Computed values

Task: estimate the PET-OMat-S (machine-learned potential) result for InScN2 (space group R3m).
Answer: lowest optical-branch frequency at the BZ center (negative for an imaginary mode) 105.6 cm-1

Q: What does PET-OMat-S (machine-learned potential) give for Ru6Ge2Si (space group P-6, #174)?
A: The lowest optical-branch frequency at the BZ center (negative for an imaginary mode) is 59.12 cm-1.

Task: estimate the PBEsol result for L10 CuAu (+0.5% isotropic strain within the (001) plane).
Answer: lowest optical-branch frequency at the BZ center (negative for an imaginary mode) 144.8 cm-1

Q: What does PBE give for a sheet of PtSe2 (+1.5% biaxial strain in its plane)?
A: The lowest optical-branch frequency at the BZ center (negative for an imaginary mode) is 166.1 cm-1.

Q: What does PBEsol give for CuBS2 (space group I-42d) (-2.4% biaxial strain in the (001) plane)?
A: The lowest optical-branch frequency at the BZ center (negative for an imaginary mode) is 106.9 cm-1, the mean high-frequency relative permittivity is 8.700 and the direction-averaged n(0) is 2.950.

Task: estimate the r2SCAN+rVV10 result for B2O3 (space group R-3c, #167).
Answer: lowest optical-branch frequency at the BZ center (negative for an imaginary mode) 42.85 cm-1

Q: What does PBEsol give for BaSb2O6 (space group P-31m, #162) (-1.2% isotropic strain within the (11-20) plane)?
A: The lowest optical-branch frequency at the BZ center (negative for an imaginary mode) is 94.37 cm-1, the mean high-frequency relative permittivity is 3.506 and the direction-averaged n(0) is 1.872.

Task: estimate the PBEsol result for a 2D form of SnO (biaxially strained in plane by -1%).
Answer: lowest optical-branch frequency at the BZ center (negative for an imaginary mode) 107.0 cm-1

Task: estimate the PET-MAD-S 1.6 (machine-learned potential) result for SiGe (space group P-3m1).
Answer: lowest optical-branch frequency at the BZ center (negative for an imaginary mode) 94.39 cm-1

Q: What does PET-OMat-S (machine-learned potential) give for PbGe2Te2Se (space group P1, #1)?
A: The lowest optical-branch frequency at the BZ center (negative for an imaginary mode) is 39.99 cm-1.

Task: estimate the PBE result for In4As3P (space group P-43m) (+0.8% biaxial strain in the (001) plane).
Answer: lowest optical-branch frequency at the BZ center (negative for an imaginary mode) 50.96 cm-1

Task: estimate the PET-OMAD-S+D3(BJ) (machine-learned potential) result for cristobalite-like BAsO4 ([110] axis strained uniaxially by +3%).
Answer: lowest optical-branch frequency at the BZ center (negative for an imaginary mode) 206.5 cm-1